The reaction [C4H10O3P]H* + HfCl4 → [C4H10O3P]HfCl3* + HCl at a full inhibitor layer of butylphosphonic acid (bound by BuPO3H2 + OH* → PC4H10O3* + H2O; 3.3 per nm²) on amorphous HfO₂ with 6.7 OH per 100 Å² of surface (1.19 nm² supercell, gas pressure 10 Pa) was studied in transition-state theory on r²SCAN+rVV10 (remark: not checked against measurements; an unconfirmed saddle; one patch of a glass that a learned potential made; the separated products may be too high; with estimated vibrations), where its log10(r_net / s⁻¹) per site at 150 °C, competing reactions neglected equals 4.2, its log10(r_net / s⁻¹) per site at 250 °C, competing reactions neglected equals 4.1 and its log10(r_net / s⁻¹) per site at 350 °C, competing reactions neglected equals 4.1.
a 2-atom Au cluster on bare TiN(100) (lowest flat-lying form) was studied in r²SCAN+rVV10 (remark: the program warned about an electronic state), where its shortest Au-Au bond length in the cluster equals 2.82 angstrom, its minimum distance to surface Ti atoms equals 2.55 angstrom, its total Bader charge of the cluster equals -1.09 e, its Hirshfeld-partitioned net spin moment on the supported cluster equals 0.0 μB and its adhesion energy relative to the free cluster frozen in its supported geometry (positive = bound) equals 3.73 eV.
the reaction C2H5* → C2H4* + H* on Al-terminated θ-CuAl2(001) precovered with 10.9 O per nm² (1.46 nm² cell) was studied in harmonic transition-state theory on rev-vdW-DF2 (remark: this method missed its lab check on clean surfaces' barriers; the surface itself rearranges; the layer rearranges into a higher form than its reference, and a lower one may exist; the layer has a lower arrangement that the search missed; may include a further rebuilding of the surface), where its log10 of the site-normalized backward rate constant in s⁻¹ at unit coverages, 300 °C equals 8.4.
the reaction of adsorbed Al(CH₃)₃ with adsorbed RhCl(CO)₂ to form adsorbed Al(CH₃)₃Cl and Rh(CO)₂ on Rh(111) was studied in optB88-vdW//rev-vdW-DF2 (remark: this method puts whole depositions too far uphill; a pose with a barely broken bond is lower), where its reaction energy with each species adsorbed separately equals 0.98 eV.